{"compound": "clean Si(001)-2×1 with rebonded SB steps", "system": "reaction H2O(g) → OH* + H* (dissociative adsorption) at the two atoms of the upper terrace's last dimer (bare Si and bare Si), 4.73 nm² cell", "method": "transition-state theory on HSE06-D3(BJ)//r²SCAN+rVV10", "remark": "r2SCAN+rVV10 missed its lab check on barriers; the steps were kept buckled, though a level form with spins is lower in some methods", "base-10 logarithm of the per-site rate (s⁻¹, per free site) of barrier crossing from the gas at 1 Torr and 600 °C": 4.7, "base-10 logarithm of the per-site rate (s⁻¹, per free site) of barrier crossing from the gas at 1 Torr and 800 °C": 4.3, "base-10 logarithm of the per-site rate (s⁻¹, per free site) of barrier crossing from the gas at 1 Torr and 1000 °C": 4.0, "log10(k/s⁻¹) from the adsorbed state at 400 °C": 9.6, "log10(k/s⁻¹) from the adsorbed state at 600 °C": 10.3, "log10(k/s⁻¹) from the adsorbed state at 800 °C": 10.8}
{"compound": "α-cristobalite SiO2(101) with 4.9 F per nm²", "system": "etch step (*O)2SiF2 + HF(g) → (*O)SiF3 + *OH (HF breaking the Si-O back bond; once the site has reacted with 1 HF), 1.63 nm² cell", "method": "transition-state theory on HSE06-D3(BJ)//r²SCAN+rVV10 with a CCSD(T) cluster correction", "remark": "r2SCAN+rVV10 missed its lab check on barriers", "log10 reaction rate (s⁻¹ per free site, from gas, 1 Torr, 25 °C)": -16.4, "log10 reaction rate (s⁻¹ per free site, from gas, 1 Torr, 250 °C)": -8.4, "log10 reaction rate (s⁻¹ per free site, from gas, 1 Torr, 600 °C)": -4.1, "log10(k/s⁻¹) for barrier crossing from the adsorbed state at 25 °C": -9.0}
{"compound": "Si0.5Ge0.5(100)-(2×1), with one F on each dimer atom", "system": "etch step (*Ge)2(*GeF)SiF + HF(g) → (*Ge)2SiF2 + *GeHF (HF breaking the Si-Ge dimer bond), at a site where one Si atom starts bonded to F at 1.59, Ge at 2.38, Ge at 2.39, Ge at 2.46 Å, 1.22 nm² cell", "method": "transition-state theory on HSE06-D3(BJ)//r²SCAN+rVV10", "remark": "r2SCAN+rVV10 missed its lab check on barriers; one random arrangement of the alloy", "log10 of the rate per empty site in s⁻¹ for gas-phase reactant at 1 Torr crossing the barrier at 25 °C": -14.3, "log10 of the rate per empty site in s⁻¹ for gas-phase reactant at 1 Torr crossing the barrier at 250 °C": -6.9, "log10 of the rate per empty site in s⁻¹ for gas-phase reactant at 1 Torr crossing the barrier at 600 °C": -2.8, "log10(k/s⁻¹) from the adsorbed state at 25 °C": -9.0, "log10(k/s⁻¹) from the adsorbed state at 250 °C": 0.4, "log10(k/s⁻¹) from the adsorbed state at 600 °C": 5.5}
{"compound": "β-Si3N4(0001) surface with 6.0 NH2 and 6.0 NH groups per nm²", "system": "etch step (*N)Si(OH)3 + HF(g) → *NH + SiF(OH)3(g) (HF breaking the last Si-N back bond; once the site has reacted with 2 H2O), periodic surface cell, 1.50 nm² in area", "method": "transition-state theory on ωB97M-V//r²SCAN+rVV10 with a CCSD(T) cluster correction", "remark": "r2SCAN+rVV10 missed its lab check on barriers; a higher saddle may lie on the way; a lower path may exist", "log10 of the rate per empty site in s⁻¹ for gas-phase reactant at 1 Torr crossing the barrier at 250 °C": -4.0, "log10 of the rate per empty site in s⁻¹ for gas-phase reactant at 1 Torr crossing the barrier at 600 °C": -1.4, "log10(k/s⁻¹) from the adsorbed state at 25 °C": -10.0, "log10(k/s⁻¹) from the adsorbed state at 250 °C": -0.1, "log10(k/s⁻¹) from the adsorbed state at 600 °C": 5.1}